First-principles data

crystal & symmetry & theory & remark & result \\
\hline
YLuBi$_{2}$ & #123 & PET-OMat-S (machine-learned potential) & - & energy of formation -0.8 eV per atom \\
Nb$_{7}$Pt & #166 & HSE & doubtful: it includes the strain energy of another functional's geometry & energy of formation -0.3 eV per atom \\
InScCl6 & C2 & rev-vdW-DF2 & without LO-TO splitting & top optical phonon 315 cm⁻¹ \\
ordered Hg$_{0.5}$Zn$_{0.5}$S & #160 & PET-OMAD-S (machine-learned potential) & - & energy of formation -0.5 eV per atom \\